{"compound": "WRuCuAl", "space_group": "Pmmm", "system": "2.5 GPa", "method": "WC", "density of states within about 0.2 eV of the Fermi level [states/eV per atom]": 0.471, "mean Fermi velocity [10⁵ m/s]": 5.124}